Simulation summary

1. M-phase (P21/c) ZrO2 (100) film with 6 layers of metal ions and vacuum on both sides, uncapped, lattice free to relax in plane, pre-relaxation areas: r2SCAN+rVV10 (remark: this method missed its lab check) change from the bulk in the spacing between cation layers 1 and 2 (counted from the surface, mean of both faces) -1.9 %, change from the bulk in the spacing between cation layers 2 and 3 (counted from the surface, mean of both faces) 0.4 %, change from the bulk in the spacing between cation layers 3 and 4 (counted from the surface, mean of both faces) 0.0 %
2. freestanding (100)-oriented antipolar Pbca HfO2 thin film with a thickness of 6 cation layers, (a, b, c) = (10.0, 5.2, 5.0) Å for indexing, 2:1 F-for-O exchange on both faces, 1 O replaced per face per 26 Å² cell: r2SCAN+rVV10 (remark: not checked against measurements) change from the bulk in the spacing between cation layers 1 and 2 (counted from the surface, mean of both faces) 0.6 %, change from the bulk in the spacing between cation layers 2 and 3 (counted from the surface, mean of both faces) 0.1 %, change from the bulk in the spacing between cation layers 3 and 4 (counted from the surface, mean of both faces) 0.0 %
3. a free-standing (-111) film of 5 cation layers cut from monoclinic (P21/c) Hf0.5Zr0.5O2, Hf and Zr in alternate planes, at -1.5% biaxial strain, bare: r2SCAN+rVV10 (remark: this method missed its lab check) change from the bulk in the spacing between cation layers 1 and 2 (counted from the face with the higher vacuum level) 0.3 %, change from the bulk in the spacing between cation layers 2 and 3 (counted from the face with the higher vacuum level) 0.1 %, change from the bulk in the spacing between cation layers 3 and 4 (counted from the face with the higher vacuum level) 0.2 %, change from the bulk in the spacing between cation layers 4 and 5 (counted from the face with the higher vacuum level) 0.6 %